Q: What does PBEsol+D3 give for GeSiO4 (space group Cmmm) (-3% biaxial strain in the (001) plane)?
A: The theoretical minimum direct band gap is 3.616 eV.

Task: estimate the LDA result for ScOF (space group Pnma).
Answer: theoretical minimum direct band gap 5.191 eV

Q: What does B3LYP give for GaBr2I (space group C2/m) (under an applied pressure of 1 GPa)?
A: The theoretical minimum direct band gap is 4.080 eV.

Task: estimate the HSE06 result for CdPbF6 (space group R-3) ((0001) in-plane biaxial strain of -1.5%) (remark: doubtful: it relaxed to a cell whose proportions differ from the given one's by over 8%).
Answer: theoretical minimum direct band gap 4.305 eV, ΔE vs. the undeformed cell 0.258 meV per atom and ⟨σ_∥⟩ (tension positive) -0.149 GPa

Q: What does HSE06 give for MgGaAlSeS2Te (space group P1) (+1.6% biaxial strain in the (001) plane, other dimensions held)?
A: The theoretical minimum direct band gap is 2.916 eV, the ΔE vs. the undeformed cell is 3.331 meV per atom and the ⟨σ_∥⟩ (tension positive) is 1.258 GPa.

Q: What does HSE06 give for Ag2Zn2AlGaTe6 (space group P1) (under an applied pressure of 1.5 GPa)?
A: The theoretical minimum direct band gap is 1.244 eV.

Task: estimate the DD-r2SCANH result for Cs2BaZn2Se3S (space group Cm).
Answer: theoretical minimum direct band gap 3.421 eV

Task: estimate the r2SCANh result for InGaPAs (space group P3m1) (-1.6% biaxial strain in the (10-10) plane).
Answer: theoretical minimum direct band gap 0.943 eV

Task: estimate the HSE06 result for Nb4Rh4Ga2BiSb (space group I-4).
Answer: theoretical minimum direct band gap 0.979 eV

Task: estimate the HSE06 result for CdZn2O3 (space group P63mc) (on the lattice of MgZn2O3).
Answer: theoretical minimum direct band gap 1.701 eV

Q: What does HSE06 give for CuAgGeS2Te (space group Cm) ((010) in-plane biaxial strain of +1.5%)?
A: The theoretical minimum direct band gap is 1.160 eV.

Q: What does WC give for antifluorite K2O?
A: The theoretical minimum direct band gap is 2.380 eV.

Q: What does GW (G₀W₀@HSE06) give for Li2H6PtO6 (space group P-3) ((0001) in-plane biaxial strain of -0.75%)?
A: The theoretical minimum direct band gap is 6.153 eV.

Task: estimate the HSE06 result for Y2ScGaN4 (space group Pmmm).
Answer: theoretical minimum direct band gap 1.546 eV

Task: estimate the PBEsol result for NaInI4 (space group I-4).
Answer: theoretical minimum direct band gap 2.667 eV

Task: estimate the DD-RSH-CAM result for MgCd2WO6 (space group R3) (under an applied pressure of 10 GPa).
Answer: theoretical minimum direct band gap 5.218 eV

Task: estimate the HSE06 result for AgZn2InO4 (space group I-42m).
Answer: theoretical minimum direct band gap 1.203 eV

Q: What does HSE06 give for Na2LiInBr2Cl4 (space group P1) (+0.8% [100] uniaxial strain)?
A: The theoretical minimum direct band gap is 4.651 eV.

Task: estimate the DSH result for Ba2Ag2S2Se (space group C2/m) ((001) in-plane biaxial strain of -1.5%).
Answer: theoretical minimum direct band gap 2.518 eV

Task: estimate the r2SCAN0 result for AgCuAl2O4 (space group P-6m2) ((0001) in-plane biaxial strain of +0.5%).
Answer: theoretical minimum direct band gap 4.385 eV

Task: estimate the DD-RSH-CAM result for NaLi3Sr2Se4 (space group Cm).
Answer: theoretical minimum direct band gap 4.682 eV

Q: What does HSEsol+SOC give for Ge2MgS2Te (space group P3m1)?
A: The theoretical minimum direct band gap is 0.774 eV.

Task: estimate the r2SCAN0 result for LiScTe2 (space group P-3m1).
Answer: theoretical minimum direct band gap 3.016 eV

Task: estimate the DSH+SOC result for Cd2HgZnS4 (space group R3m) (+3% [1-100] uniaxial strain).
Answer: theoretical minimum direct band gap 1.865 eV